Computed values

Q: What does DFT-HSE06 give for CaHfPb₂O₆ (space group P4mm)?
A: The theoretical Eg is 2.2 eV.

Task: estimate the DFT-HSE06 result for NaGaCl₃Br (space group Cc).
Answer: theoretical Eg 5.2 eV

Q: What does GW (G₀W₀@r²SCAN) give for cation-ordered rocksalt Li₃NbO₄?
A: The theoretical Eg is 6.3 eV.

Experimentally, Mn3Si (Fm-3m) has a band gap of 0 eV (metallic, no gap).
Q: What does rSCAN give for Heusler-type Mn₃Si?
A: The theoretical Eg is 0.0 eV.

Task: estimate the CAM-B3LYP result for Ga₂TeSe₄ (space group I4/m) (uniaxial strain ∥ [001]: -1%).
Answer: theoretical Eg 4.8 eV

Task: estimate the HSEsol result for pyrite-type GeN₂ (under biaxial strain of +1% in the (001) plane).
Answer: theoretical Eg 3.6 eV

Task: estimate the r²SCAN+rVV10 result for C₆H₂F₄ (space group P2₁/c) (under 8 GPa pressure).
Answer: theoretical Eg 3.7 eV

Task: estimate the DFT-HSE06 result for PbBi2Ta2O9 (space group I4/mmm) (on the lattice of BaBi2Ta2O9).
Answer: theoretical Eg 2.9 eV

Task: estimate the DFT (LDA) result for Ba₃SrGe₂O₈ (space group Amm2).
Answer: theoretical Eg 2.4 eV

Q: What does DFT-HSE06 give for ScAlTa₂O₈ (space group P2)?
A: The theoretical Eg is 5.2 eV.

Task: estimate the HISS+SOC result for Ta4Cu (space group I4/m).
Answer: theoretical Eg 0.0 eV

Task: estimate the HSE06@PBE result for Cd₄SeTeS₂ (space group Amm2) (under biaxial strain of +1.6% in the (100) plane).
Answer: theoretical Eg 0.9 eV

Q: What does DFT-PBEsol give for TaMo₃ (space group Immm) (uniaxial strain ∥ [001]: -1%)?
A: The theoretical Eg is 0.0 eV.

Q: What does DFT (LDA) give for H₂Ca₂O₃ (space group P3̄m1) (uniaxial strain ∥ [112̄0]: +1.6%)?
A: The theoretical Eg is 3.7 eV.

Task: estimate the BLYP result for KRhSe2 (space group R-3m) (+2% uniaxial strain along [0001]).
Answer: theoretical Eg 0.8 eV

Task: estimate the DFT (LDA) result for GaAlN₂ (space group Pca2₁).
Answer: theoretical Eg 3.1 eV